Calculated properties

Q: What does r2SCAN give for a neutral silicon vacancy (V_{Si}) in hexagonal Ta₅Si₃ (32-atom cell)?
A: The density of states within about 0.4 eV of the Fermi energy is 0.564 states/eV per atom.

Q: What does r²SCAN+rVV10 give for the hexagonal close-packed Ir(101̄0) surface (7.1 Å film)?
A: The vacuum work function is 5.51 eV.
In experiments on Ir (Fm-3m), the work function is 5.67 eV (one particular crystal face).

Task: estimate the LDA result for the intermetallic NiFe(101̄0) surface (#166) (3.6 Å film).
Answer: vacuum work function 4.67 eV

Q: What does PBE+D3(BJ) give for β-H₂CdO₂?
A: The lattice constant a is 3.553 Å and the lattice constant c is 4.583 Å.
Measurements on it find a = 3.475, c = 4.67 Å.

Task: estimate the PBE result for ordered Ta₀.₇₅Nb₀.₂₅As₀.₇₅P₀.₂₅ (#5).
Answer: ΔHf -0.66 eV atom⁻¹

Q: What does optB88-vdW give for SnBiSbTe4 (R3m)?
A: The lowest optical phonon frequency at Γ (imaginary shown as negative) is 29.93 cm⁻¹.

Task: estimate the PBE+D3(BJ) result for the (0 1 0) surface of BaGa₂As₂ (barium gallium arsenide) (#14) (19.7 Å film).
Answer: valence band maximum below the vacuum level 3.51 eV

Task: estimate the MACE-MPA-0 (machine-learned potential) result for a neutral native germanium interstitial (Geᵢ) in GeSi₁₁ (#156) (36-atom cell, Si-rich).
Answer: formation enthalpy 3.07 eV

Q: What does PBE give for the intermetallic PdAgCuIn(112̄0) surface (#156) (6.1 Å film) (remark: doubtful)?
A: The density of states within about 0.2 eV of the Fermi energy is 0.384 states/eV per atom.

Task: estimate the PBE result for Li₂O (lithium oxide) (#225).
Answer: lattice constant a 4.626 Å, mass density 2.005 g/cm^3, average nearest-neighbour interatomic distance 2.003 Å and average distance from O to its 8 nearest neighbors 2.003 Å
Measurements on Li2O (Fm-3m) find a = 4.628 Å (antifluorite) and a density of 2.02 g/cm³ (cubic, 298 K).

Task: estimate the PET-MAD-S 1.6 (machine-learned potential) result for the (0 0 1) surface of TiN (titanium nitride) (8.5 Å film).
Answer: γ_surf 1.30 J/m2

Q: What does PBEsol give for a neutral sulfur vacancy (V_{S}) (site 3 of 3) in CeOS (#156) (36-atom cell, from the pure elements)?
A: The formation enthalpy is 1.98 eV.

Task: estimate the TPSS result for Al substituting for Si (site 1 of 4) in HfSiC2 (Cm) (1 in 12) (remark: doubtful: it includes the strain energy of another functional's geometry).
Answer: substitution energy 0.49 eV

Task: estimate the r2SCAN result for ordered CdS₀.₅Se₀.₅ (#166).
Answer: lattice constant a 3.943 Å, lattice constant c 19.32 Å, mass density 6.433 g/cm^3, average nearest-neighbour interatomic distance 2.772 Å and min. internuclear distance 2.755 Å

Q: What does PBEsol give for the (010) surface of HfTiO4 (P21212) (7.6 Å film)?
A: The valence band maximum below the vacuum level is 6.51 eV.

Task: estimate the PBEsol result for W substituting for Nb (3-fold site) in Ta2NbN3 (P3) (1 in 6).
Answer: lattice constant a 5.180 Å, lattice constant c 5.780 Å, doped-site bond distance d_avg, averaged over the 3 nearest neighbours 2.004 Å and lattice volume change on a per-atom basis -0.255 %

Task: estimate the r2SCAN result for the (001) surface of rock-salt MgS (Fm-3m) (13.1 Å film).
Answer: conduction band minimum below the vacuum level 2.42 eV

Q: What does PW91 give for the Co₂CSe(1 0 0) surface (#31) (5.6 Å film) (remark: doubtful: it includes the strain energy of another functional's geometry)?
A: The γ_surf is 0.79 J/m2.

Q: What does PBEsol give for WSiGe (Pmmn)?
A: The calculated E_gap is 0.00 eV.

Q: What does rev-vdW-DF2 give for NbC (niobium carbide) (#139)?
A: The density of states within about 0.4 eV of the Fermi energy is 0.359 states/eV per atom.

Q: What does r2SCAN give for strontium replacing barium (Sr_{Ba}) in intermetallic BaAu₅ (#191) (1 in 6) (remark: doubtful: the k-mesh, or the interpolation on it, may be too coarse)?
A: The lattice constant a is 5.844 Å and the lattice constant c is 4.492 Å.

Task: estimate the PBE+D3(BJ) result for NbW₂MoSe₈ (niobium tungsten molybdenum selenide) (#25).
Answer: lattice constant a 3.316 Å, b-axis lattice constant 12.62 Å and lattice constant c 5.748 Å

Task: estimate the PBE+D3(BJ) result for InSe (indium selenide) (#160).
Answer: volume per atom 29.0 Å³/atom

Task: estimate the PBE result for nickel replacing cobalt (Ni_{Co}) in C15 TaCo₂ (#227) (1 in 16).
Answer: substitution energy -0.03 eV

Q: What does r2SCAN give for TaSiC2 (R3m)?
A: The lattice constant a is 3.203 Å and the lattice constant c is 16.59 Å.

Q: What does PBEsol give for the (10-10) surface of wurtzite AlP (P63mc) (13.4 Å film)?
A: The conduction band minimum below the vacuum level is 4.07 eV.

Q: What does PBEsol give for indium replacing silicon (In_{Si}) in ScVSi₂S₂ (#99) (1 in 8)?
A: The lattice constant a is 3.464 Å, the lattice constant c is 7.692 Å, the doped-site bond distance d_avg, averaged over the 8 nearest neighbours is 2.698 Å and the lattice volume change on a per-atom basis is 3.261 %.

Task: estimate the LDA result for ordered Hf₀.₅Ti₀.₅NbC₂ (#12).
Answer: density of states within about 0.2 eV of the Fermi energy 0.319 states/eV per atom

Task: estimate the PBE+D3(BJ) result for NbOBrI (#5).
Answer: lowest optical phonon frequency at Γ (imaginary shown as negative) 62.34 cm⁻¹

Task: estimate the PBE result for the (1 0 0) surface of W₂MoSi₆ (tungsten molybdenum silicide) (#12) (11.8 Å film).
Answer: vacuum work function 4.49 eV

Task: estimate the PBEsol result for tin replacing niobium (Sn_{Nb}) (site 1 of 3) in Nb₃RuN₄ (niobium ruthenium nitride) (#156) (under -0.75% of biaxial strain in the (0001) plane, 16.7% Sn).
Answer: density of states within about 0.4 eV of the Fermi energy 0.454 states/eV per atom

Task: estimate the PET-OMAD-S (machine-learned potential) result for YAl2Sc4N7 (C2/m).
Answer: Hill shear modulus 139.8 GPa, VRH-averaged elastic modulus E 339.5 GPa, max. Γ phonon freq. (computed cell) 700.6 cm⁻¹ and enthalpy of mixing ΔH_mix from the C2/m end members Y₃Sc₄N₇ and Al₃Sc₄N₇ 70.34 meV atom⁻¹